Simulation summary

Crystal & Symmetry & Theory & Result & lab value \\
\hline
K$_2$HgTe$_2$ & I4/mmm & r2SCAN+rVV10 & mass per unit volume 3.98 g/cm^3; decomposition energy ΔE$_d$ (compound minus competing phases) 67 meV/atom; cohesive energy E$_c$ 2.34 eV atom⁻¹ & - \\
LiCu5Be(BF4)F12 & P1 & r2SCAN+rVV10 & mass per unit volume 4.17 g/cm^3; cohesive energy E$_c$ 4.30 eV atom⁻¹ & - \\
β-Mg3As2 & P-3m1 & r2SCAN+rVV10 & mass per unit volume 3.52 g/cm^3; decomposition energy ΔE$_d$ (compound minus competing phases) 20 meV/atom; cohesive energy E$_c$ 3.07 eV atom⁻¹ & Mg3As2 (cubic, Ia-3): density = 3.148 g/cm³ (298 K) \\
Y$_2$SiI & P$\bar{3}$m1 & r²SCAN & mass per unit volume 4.70 g/cm^3; decomposition energy ΔE$_d$ (compound minus competing phases) 154 meV/atom; cohesive energy E$_c$ 4.50 eV atom⁻¹; DOS at the Fermi level 0.55 per eV per atom & - \\
NbBeSi & P6$_3$/mmc & r²SCAN & mass per unit volume 5.58 g/cm^3; decomposition energy ΔE$_d$ (compound minus competing phases) 60 meV/atom; cohesive energy E$_c$ 5.40 eV atom⁻¹; DOS at the Fermi level 0.32 per eV per atom & - \\
PaTe & Pm-3m & r2SCAN+rVV10 & mass per unit volume 11.18 g/cm^3; decomposition energy ΔE$_d$ (compound minus competing phases) 36 meV/atom; cohesive energy E$_c$ 5.39 eV atom⁻¹; DOS at the Fermi level 0.68 per eV per atom & - \\
HfZr$_2$S & P$\bar{6}$m2 & r²SCAN & mass per unit volume 7.80 g/cm^3; decomposition energy ΔE$_d$ (compound minus competing phases) 51 meV/atom; cohesive energy E$_c$ 6.06 eV atom⁻¹; DOS at the Fermi level 0.43 per eV per atom & - \\
CdGa2HfN4 & R3m & r2SCAN+rVV10 & mass per unit volume 8.13 g/cm^3; cohesive energy E$_c$ 5.01 eV atom⁻¹ & - \\